Simulation summary

crystal, system, method, remark, adsorption energy (negative if bound) [eV]
"Hf(NMe2)4 adsorbed on hydroxylated β-Ga2O3(010), with 5.8 terminal OH and 5.8 bridging OH per nm²", "molecular adsorption, coverage 0.73 nm⁻²", ωB97M-V//r2SCAN+rVV10, "not checked against measurements; at best metastable, as a reacted form is lower in r2SCAN+rVV10", -1.87
"Ni(CO)4-adsorbed α-cristobalite SiO2 (101) surface, 4.9 single silanol groups/nm²", "molecular adsorption, coverage 0.61 nm⁻²", HSE06-D3//r2SCAN+rVV10, the same calculation in r2SCAN+rVV10 missed its lab check, -0.52